Simulation summary

Calculations on Al7P5As2 in I-4m2 with HSE06 yield a calculated E_g^dir of 2.233 eV.